Simulation summary

Compound; System; Functional; Remark; Result
α-cristobalite SiO2(101) surface with 4.9 single silanol groups/nm²; "reaction O-AlH2(NEtMe2)* + NH3 → O-AlH(NH2)(NEtMe2)* + H2 (co-reactant's ligand exchange; following O-H* + AlH3(NEtMe2) → O-AlH2(NEtMe2)* + H2; the grafted Al is bonded to one O of the surface), 1.63 nm² supercell"; transition-state theory on r2SCAN+rVV10; "this method missed its lab check on barriers; a lower path may exist"; "log10 of the rate constant of crossing the barrier in s⁻¹ (from the adsorbed state, 300 °C) 7.1; log10 of the rate constant of crossing the barrier in s⁻¹ (from the adsorbed state, 400 °C) 7.8"
fluorine-passivated Si(100)-2×1 surface with one fluorine atom on each dimer atom; "etch step (*O)(*Si)(*SiF)SiF + HF(g) → (*O)(*Si)SiF2 + *SiHF (HF breaking the Si-Si dimer bond; O inserted in one of its back bonds), 1.18 nm² surface cell"; transition-state theory on HSE06-D3(BJ)//r2SCAN+rVV10; r2SCAN+rVV10 missed its lab check on barriers; "log10 of the rate constant of crossing the barrier in s⁻¹ (from the adsorbed state, 25 °C) -14.9; log10 of the rate constant of crossing the barrier in s⁻¹ (from the adsorbed state, 250 °C) -3.3; log10 of the rate constant of crossing the barrier in s⁻¹ (from the adsorbed state, 600 °C) 2.9"
Si0.5Ge0.5(100)(2×1) with two Cl per dimer (one on each atom); "etch step (*Si)SiCl3 → *SiCl + SiCl2(g) (SiCl2 leaving; once the site has reacted with 2 HCl), at the Si that loses its 2.04 Å and 2.38 Å bonds, starting from Cl at 2.04, 2.04, 2.04 Å and Si at 2.38 Å, 1.22 nm² surface cell"; transition-state theory on r2SCAN+rVV10; "this method missed its lab check on barriers; includes the strain of a crowded layer; one random arrangement of the alloy"; "log10 of the rate constant of crossing the barrier in s⁻¹ (25 °C) -15.1; log10 of the rate constant of crossing the barrier in s⁻¹ (250 °C) -2.9; log10 of the rate constant of crossing the barrier in s⁻¹ (600 °C) 3.5"
hydrogen-terminated germanium (111) with one Ge-H bond per top-layer atom; "etch step (*Ge)Ge(OH)3 + H2O(g) + NH3(g) → *GeH + Ge(OH)4(g) + NH3(g) (H2O breaking the last Ge-Ge back bond, with NH3 as the proton's relay; once the site has reacted with 2 H2O), 1.25 nm² surface cell"; transition-state theory on HSE06-D3(BJ)//r2SCAN+rVV10 with a ωB97M-V cluster correction; r2SCAN+rVV10 missed its lab check on barriers; "log10 of the rate constant of crossing the barrier in s⁻¹ (from the adsorbed state, 25 °C) -7.5; log10 of the rate constant of crossing the barrier in s⁻¹ (from the adsorbed state, 250 °C) 0.6; log10 of the rate constant of crossing the barrier in s⁻¹ (from the adsorbed state, 600 °C) 4.8"
β-Si3N4(0001) slab with 6.0 NH2 and 6.0 NH surface sites per nm²; reaction N-H* + ZnMe2 → N-ZnMe* + CH4 (first ligand exchange), 1.50 nm² supercell; transition-state theory on r2SCAN+rVV10; this method missed its lab check on barriers; "log10 of the rate constant of crossing the barrier in s⁻¹ (from the adsorbed state, 300 °C) 2.0; log10 of the rate constant of crossing the barrier in s⁻¹ (from the adsorbed state, 400 °C) 3.5"